First-principles data

formula; system; theory; remark; infrared intensity per cell for polarization perpendicular to the surface [km/mol]
clean Si(111)-2×2 with adatoms; "band of the twist of SiH2 bonded to two Si (mixed with the rock of SiH3 bonded to Si; one mode per cell) at the reacting site after the step Si2H6(g) → Si2H5* + H* (at an adatom and the nearest rest atom (bare Si and bare Si)), in-plane cell area of 1.5 nm²"; rev-vdW-DF2; "not checked against measurements; the product may have lower forms"; 3.4
SiO2 (amorphous, surface OH: 4.1 nm⁻²); "band of the antisymmetric C-H stretch of CH3 bonded to N (the highest in wavenumber of 3 such; one mode per cell) at the reacting site after the step O-H* + O-Hf(C5H5)(NMe2)2* → (O)2Hf(C5H5)(NMe2)* + HNMe2 (earlier: HfCp(NMe2)3 binds at O-H and loses NMe2 as HNMe2), in-plane cell area of 1.5 nm²"; GGA-PBEsol; "not checked against measurements; one small patch, and a learned potential made the glass; the product may have lower forms"; 0.0